{"compound": "CaIr2O5", "space_group": "P2/m, monoclinic", "method": "r²SCAN", "E_form [eV atom⁻¹]": -1.49}
{"compound": "Zn2TeS", "space_group": "Cm, monoclinic", "method": "r²SCAN", "elastic shear modulus [GPa]": 30, "Young modulus [GPa]": 77}
{"compound": "Y2NiSiO6", "space_group": "C2/c, monoclinic", "method": "r2SCAN+U", "computed Eg [eV]": 2.00}
{"compound": "KMnMoO4F", "space_group": "Pna2_1, orthorhombic", "method": "r²SCAN", "magnetic moment [μB per atom]": 0.00}
{"compound": "LiAlS2 (lithium aluminum disulfide)", "space_group": "Pna2_1, orthorhombic", "method": "r²SCAN", "computed min. direct gap [eV]": 4.89}
{"compound": "FrFe2Cl7", "space_group": "P-1, triclinic", "method": "r2SCAN+U", "magnetic moment [μB per atom]": 0.00}
{"compound": "La2YB3N6", "space_group": "P-1, triclinic", "method": "r2SCAN+rVV10", "calculated density [g/cm³]": 5.59, "energy above the convex hull of competing phases [meV per atom]": 15, "cohesive energy Ec [eV atom⁻¹]": 6.68}
{"compound": "CoO (cobalt(II) oxide)", "space_group": "C2/m, monoclinic", "system": "transition: Curie", "method": "r2SCAN linear response, Monte Carlo", "TC (linear response) [K]": 299}
{"compound": "Ba2NiAlN3", "space_group": "P-1, triclinic", "method": "r²SCAN", "max. atomic moment [μ_B]": 0.86, "saturation magnetisation μ_0M_s [T]": 0.01, "absolute value of the spin polarization at EF [%]": 31}
{"compound": "MnSb2Se5", "space_group": "P3, trigonal", "method": "r2SCAN+rVV10", "average volume per atom [Å³/atom]": 26.8}
{"compound": "γ-indium monoselenide", "space_group": "R3m, rhombohedral", "method": "r2SCAN+rVV10", "magnetic moment [μB per atom]": 0.00}
{"compound": "Fe3Ge2", "space_group": "P-6m2, hexagonal", "method": "r²SCAN", "calculated density [g/cm³]": 7.55, "energy above the convex hull of competing phases [meV per atom]": 94, "cohesive energy Ec [eV atom⁻¹]": 4.32, "density of states at the Fermi energy [per eV per atom]": 0.48}